transition-state theory on optB88-vdW//r2SCAN+rVV10 run on hydroxylated monoclinic HfO2(-111), with 2.3 terminal OH and 2.3 bridging OH per nm², reaction [C6H5N]H* + Ru(EtCp)2 → [C6H5N]Ru(EtCp)* + EtCpH (Ru(EtCp)2 = bis(ethylcyclopentadienyl)ruthenium) at a full inhibitor layer of aniline (bound by aniline + OH* → C6H6N* + H2O; 4.6 per nm²), 1.31 nm² cell, gas at 10 Pa (remark: not checked against measurements; from a constrained structure, not a true saddle; the final products' energy is unknown; with estimated vibrations) finished: common logarithm of the net per-site reaction rate in s⁻¹ at 150 °C, competition from other reactions ignored = -118.5, common logarithm of the net per-site reaction rate in s⁻¹ at 250 °C, competition from other reactions ignored = -96.1, common logarithm of the net per-site reaction rate in s⁻¹ at 350 °C, competition from other reactions ignored = -80.8
transition-state theory on rev-vdW-DF2//r2SCAN+rVV10 run on bare (100) face of TiN, reaction [C6H3N3]H* + RuO4 → [C6H3N3]ORuO2(OH)* at a full inhibitor layer of benzotriazole (bound by benzotriazole → C6H4N3* + ½ H2; 5.0 per nm²), less one molecule per cell,, 1.78 nm² supercell, gas pressure 10 Pa (remark: not checked against measurements; the adsorbed precursor is ionized, so this holds only at about one per cell; with estimated vibrations) finished: common logarithm of the net per-site reaction rate in s⁻¹ at 250 °C, competition from other reactions ignored = -4.2
HSE06-D3(BJ)//r2SCAN+rVV10 run on amorphous SiO2 with 4.1 OH per nm², reaction [C2H3O2]* + CoCp(CO)2 → [C2H3O2]Co(C5H5)(CO)* + CO (CoCp(CO)2 = dicarbonyl(cyclopentadienyl)cobalt) at a full inhibitor layer of acetic acid (bound by AcOH + OH* → C2H3O2* + H2O; 3.4 per nm²), less one molecule per cell,, 1.45 nm² cell (remark: not checked against measurements; one patch of a glass that a learned potential made; the slab has a lower form) finished: ΔE_rxn (separated reactants → adsorbed products) = 0.86 eV
transition-state theory on optB88-vdW//r2SCAN+rVV10 run on amorphous Si3N4, surface groups: 4.3 NH2/nm² + 4.3 NH/nm², reaction [C7H5O2]* + Hf(NMe2)4 → NMe2* + [C7H5O2]Hf(NMe2)3 (Hf(NMe2)4 = tetrakis(dimethylamido)hafnium) at a full inhibitor layer of benzoic acid (bound by PhCOOH + NH2* → C7H5O2* + NH3; 4.3 per nm²), 1.16 nm² supercell, gas pressure 10 Pa (remark: not checked against measurements; from a constrained structure, not a true saddle; its edge-sharing tetrahedra may be unusually reactive; one patch of a glass that a learned potential made; the slab has a lower form; with estimated vibrations) finished: log10 of the rate constant from the adsorbed state in s⁻¹ at 250 °C = -87.8